We ran PBEsol on the (100) surface of SrPtAuAl5 in Imm2 (6.2 Å film) and found that its γ_surf is 1.23 J m⁻².
When a (001) slab of Li2AuSn2 in I41/amd (14.7-Å-thick slab) is calculated with r2SCAN+SOC (remark: doubtful: it includes the strain energy of another functional's geometry), the γ_surf is 0.95 J m⁻².